Simulation summary

Calculations on Ta2NbGeSi5 [C2] with DFT (PBEsol) yield a mean density of states in a window of roughly ±0.2 eV centred on EF of 0.376 states/eV per atom, a Voigt–Reuss–Hill shear modulus of 145.8 GPa, a modulus of elasticity (Hill average) of 347.9 GPa, a Poisson's ratio (Voigt–Reuss–Hill average) of 0.193, a longitudinal sound velocity vl (polycrystalline) of 6.731 km/s and a polycrystalline shear wave velocity of 4.152 km/s.

With hybrid DFT (HSE06), we obtain for intermetallic TiMo2Pt [Ama2] a mean density of states in a window of roughly ±0.2 eV centred on EF of 0.648 states/eV per atom.